Calculated properties

HSE06 on r²SCAN geometries gives a Ga atom (bonded to 4 O; 3.36 Å from the defect) at an O vacancy (charge +2; the missing O was bonded to 3 Ga; nearest metals Ga at 2.0 Å, Ga at 2.0 Å, Ga at 2.3 Å, Ga at 2.8 Å and Ga at 3.0 Å) in amorphous In-Ga oxide (In:Ga = 1:5) (remark: such values missed their lab check; a learned potential made the glass) a quadrupole interaction constant C_Q of the ⁷¹Ga nucleus of -16.1 MHz.
LAK on r²SCAN geometries gives a Ga atom (bonded to 5 O; 3.67 Å from the defect) at an O vacancy holding two H (charge +2; as one H on metal and a hydroxyl; the missing O was bonded to 2 In and 1 Ga; nearest metals Ga at 1.8 Å, In at 2.3 Å, In at 2.9 Å, In at 3.7 Å and Ga at 3.7 Å) in amorphous oxide of In and Ga in the atomic ratio 1:1 (remark: such values missed their lab check; a learned potential made the glass) a quadrupole interaction constant C_Q of the ⁷¹Ga nucleus of -14.0 MHz.
HSE06 on r²SCAN geometries predicts that a Ga atom (bonded to 4 O; 3.42 Å from the defect) at interstitial H (charge +1; as a hydroxyl; nearest metals Zn at 2.4 Å, Zn at 2.5 Å, Zn at 2.7 Å, Zn at 2.8 Å and Ga at 3.1 Å) in a-In–Ga–Zn–O with cation ratio In:Ga:Zn = 3:1:2 (remark: such values missed their lab check; a learned potential made the glass) has a quadrupole interaction constant C_Q of the ⁷¹Ga nucleus of 8.5 MHz.
LAK on r²SCAN geometries predicts that a Ga atom (bonded to 4 O; 3.25 Å from the defect) at interstitial H (charge -1; as H on metal; nearest metals In at 1.8 Å, Ga at 1.9 Å, Ga at 2.6 Å, In at 2.7 Å and Ga at 3.2 Å) in amorphous oxide of In and Ga in the atomic ratio 1:2 (remark: such values missed their lab check; a learned potential made the glass; usually not the lowest form at this charge) has a quadrupole interaction constant C_Q of the ⁷¹Ga nucleus of -9.8 MHz.
HSE06 on r²SCAN geometries predicts that a Ga atom (bonded to 4 O at 1.83 to 1.88 Å) (the lower in coupling of 2 such) in a-In–Ga–Zn–O with cation ratio In:Ga:Zn = 2:3:1 (defect-free, quenched sample 8) (remark: such values missed their lab check; a learned potential made the glass) has a quadrupole interaction constant C_Q of the ⁷¹Ga nucleus of -7.5 MHz.
HSE06 on r²SCAN geometries gives a Ga atom (bonded to 4 O; 3.51 Å from the defect) at an O vacancy holding one H (charge +1; as H on metal; the missing O was bonded to 1 Ga and 3 Zn; nearest metals Zn at 1.6 Å, Ga at 2.3 Å, Zn at 2.5 Å, Ga at 3.0 Å and Zn at 3.2 Å) in a-In–Ga–Zn–O with cation ratio In:Ga:Zn = 1:3:6 (remark: such values missed their lab check; a learned potential made the glass) a quadrupole interaction constant C_Q of the ⁷¹Ga nucleus of -18.0 MHz.
HSE06 on r²SCAN geometries gives a Ga atom (bonded to 4 O at 1.80 to 1.87 Å) (the higher in coupling of 2 such) in a-In–Ga–Zn–O with cation ratio In:Ga:Zn = 1:4:1 (defect-free, quenched sample 6) (remark: such values missed their lab check; a learned potential made the glass) a quadrupole interaction constant C_Q of the ⁷¹Ga nucleus of 18.8 MHz.
HSE06 on r²SCAN geometries gives a Ga atom (bonded to 4 O; 3.00 Å from the defect) at an O vacancy (charge 0; the missing O was bonded to 1 Ga and 3 Zn; nearest metals Zn at 1.7 Å, Zn at 1.8 Å, Zn at 1.9 Å, Ga at 3.0 Å and Zn at 3.2 Å) in amorphous oxide of Ga and Zn in the atomic ratio 1:2 (remark: such values missed their lab check; a learned potential made the glass; includes a lasting rearrangement of the glass) a quadrupole interaction constant C_Q of the ⁷¹Ga nucleus of 19.2 MHz.
HSE06 on r²SCAN geometries predicts that a Ga atom (bonded to 5 O; 3.66 Å from the defect) at interstitial H (charge -1; as H on metal; nearest metals Ga at 1.6 Å, Ga at 2.0 Å, Ga at 2.5 Å, Ga at 3.1 Å and Zn at 3.4 Å) in amorphous oxide of Ga and Zn in the atomic ratio 2:1 (remark: such values missed their lab check; a learned potential made the glass; usually not the lowest form at this charge; the sign means little, as η is near 1) has a quadrupole interaction constant C_Q of the ⁷¹Ga nucleus of -18.3 MHz.
DFT (r2SCAN) gives a Ga atom (bonded to 4 O at 1.83 to 1.89 Å) in amorphous Ga-Zn oxide (Ga:Zn = 5:1) (defect-free, quenched sample 5) (remark: such values missed their lab check; a learned potential made the glass) a quadrupole interaction constant C_Q of the ⁷¹Ga nucleus of 10.1 MHz and a η (EFG) of 0.80.
DFT (r2SCAN) gives a Ga atom (bonded to 5 O; 4.00 Å from the defect) at an O vacancy (charge 0; the missing O was bonded to 1 In and 2 Ga; nearest metals In at 1.8 Å, Ga at 1.8 Å, Ga at 2.7 Å, Ga at 3.0 Å and In at 3.6 Å) in amorphous oxide of In and Ga in the atomic ratio 2:1 (remark: such values missed their lab check; a learned potential made the glass; the structure isn't a minimum in HSE06; it may ionize in a larger cell) a quadrupole interaction constant C_Q of the ⁷¹Ga nucleus of 12.3 MHz and a η (EFG) of 0.33.
LAK on r²SCAN geometries predicts that a Ga atom (bonded to 5 O; 3.97 Å from the defect) at an O vacancy (charge +2; the missing O was bonded to 2 In and 1 Ga; nearest metals Ga at 2.4 Å, In at 2.4 Å, In at 2.4 Å, Zn at 3.0 Å and In at 3.6 Å) in a-In–Ga–Zn–O with cation ratio In:Ga:Zn = 1:2:1 (remark: such values missed their lab check; a learned potential made the glass) has a quadrupole interaction constant C_Q of the ⁷¹Ga nucleus of -19.6 MHz.
LAK on r²SCAN geometries gives a Ga atom (bonded to 5 O; to 4 O without the defect; 2.53 Å from the defect) at interstitial H (charge -1; as a hydroxyl; nearest metals Ga at 2.4 Å, In at 2.5 Å, Ga at 2.5 Å, Zn at 2.6 Å and Zn at 2.6 Å) in amorphous In-Ga-Zn oxide (In:Ga:Zn = 5:1:6) (remark: such values missed their lab check; a learned potential made the glass; it may ionize in a larger cell; metals trap two of the electrons, and in HSE06 such forms are almost never as stable as charge +1; includes a lasting rearrangement of the glass) a quadrupole interaction constant C_Q of the ⁷¹Ga nucleus of -18.5 MHz.
DFT (r2SCAN) gives a Ga atom (bonded to 5 O; 2.51 Å from the defect) at interstitial H (charge -1; as a hydroxyl; nearest metals Zn at 2.4 Å, Zn at 2.5 Å, Ga at 2.5 Å, In at 2.8 Å and Ga at 3.0 Å) in amorphous In-Ga-Zn oxide (In:Ga:Zn = 2:1:3) (remark: such values missed their lab check; a learned potential made the glass; metals trap two of the electrons, and in HSE06 such forms are almost never as stable as charge +1; includes a lasting rearrangement of the glass) a quadrupole interaction constant C_Q of the ⁷¹Ga nucleus of 13.3 MHz and a η (EFG) of 0.14.
DFT (r2SCAN) gives a Ga atom (bonded to 4 O; 3.49 Å from the defect) at an O vacancy (charge +2; the missing O was bonded to 2 Ga and 1 Zn; nearest metals Ga at 2.7 Å, Ga at 3.2 Å, Ga at 3.3 Å, Zn at 3.4 Å and Ga at 3.5 Å) in amorphous oxide of Ga and Zn in the atomic ratio 1:1 (remark: such values missed their lab check; a learned potential made the glass; includes a lasting rearrangement of the glass) a quadrupole interaction constant C_Q of the ⁷¹Ga nucleus of 12.4 MHz and a η (EFG) of 0.71.
HSE06 on r²SCAN geometries predicts that a Ga atom (bonded to 4 O; 2.72 Å from the defect) at interstitial H (charge -1; as a hydroxyl; nearest metals Ga at 2.7 Å, Zn at 2.7 Å, In at 2.8 Å, In at 3.0 Å and In at 3.2 Å) in a-In–Ga–Zn–O with cation ratio In:Ga:Zn = 10:1:1 (remark: such values missed their lab check; a learned potential made the glass; it may ionize in a larger cell; metals trap two of the electrons, and in HSE06 such forms are almost never as stable as charge +1; includes a lasting rearrangement of the glass) has a quadrupole interaction constant C_Q of the ⁷¹Ga nucleus of -12.3 MHz.
HSE06 on r²SCAN geometries predicts that a Ga atom (bonded to 4 O; 3.96 Å from the defect) at an O vacancy (charge 0; the missing O was bonded to 4 Ga; nearest metals Ga at 1.2 Å, Ga at 1.7 Å, Ga at 2.2 Å, Ga at 2.5 Å and Ga at 3.5 Å) in amorphous form of Ga2O3 (remark: such values missed their lab check; a learned potential made the glass) has a quadrupole interaction constant C_Q of the ⁷¹Ga nucleus of 11.6 MHz.
LAK on r²SCAN geometries predicts that a Ga atom (bonded to 4 O; 3.74 Å from the defect) at an O vacancy holding one H (charge +1; as H on metal; the missing O was bonded to 3 In and 1 Ga; nearest metals In at 2.1 Å, In at 2.1 Å, Ga at 2.4 Å, In at 2.6 Å and In at 3.6 Å) in amorphous oxide of In and Ga in the atomic ratio 3:1 (remark: such values missed their lab check; a learned potential made the glass) has a quadrupole interaction constant C_Q of the ⁷¹Ga nucleus of 17.3 MHz.
HSE06 on r²SCAN geometries gives a Ga atom (neighbours O at 1.89, 1.95, 2.01 and 2.14 Å; H at 1.58 Å; nearest metal Ga at 2.81 Å; 1.58 Å from the defect) at an O vacancy with one H 3.6 Å away (charge -1; as H on metal; the missing O was bonded to 1 Ga and 3 Zn; the metals nearest to the vacant site are Zn at 1.2 Å, Ga at 1.6 Å, Zn at 2.4 Å, Ga at 3.0 Å and Ga at 3.5 Å) in a-In–Ga–Zn–O with cation ratio In:Ga:Zn = 1:3:2 (remark: such values missed their lab check; a learned potential made the glass; metals trap two of the electrons, and in HSE06 such forms are almost never as stable as charge +1) a quadrupole interaction constant C_Q of the ⁷¹Ga nucleus of -19.3 MHz and a η (EFG) of 0.38.
HSE06 on r²SCAN geometries predicts that a Ga atom (bonded to 5 O; 3.59 Å from the defect) at an O vacancy holding one H (charge -1; as H on metal; the missing O was bonded to 2 In and 1 Zn; nearest metals In at 1.8 Å, In at 1.9 Å, Zn at 2.2 Å, Ga at 2.8 Å and Ga at 3.0 Å) in amorphous InGaZnO4 (remark: such values missed their lab check; a learned potential made the glass; the structure isn't a minimum in HSE06; it may ionize in a larger cell; metals trap two of the electrons, and in HSE06 such forms are almost never as stable as charge +1; the sign means little, as η is near 1) has a quadrupole interaction constant C_Q of the ⁷¹Ga nucleus of 18.0 MHz.
DFT (r2SCAN) predicts that a Ga atom (bonded to 5 O at 1.91 to 2.01 Å) in amorphous In-Ga-Zn oxide (In:Ga:Zn = 3:2:1) (defect-free, quenched sample 5) (remark: such values missed their lab check; a learned potential made the glass) has a quadrupole interaction constant C_Q of the ⁷¹Ga nucleus of 18.3 MHz and a η (EFG) of 0.65.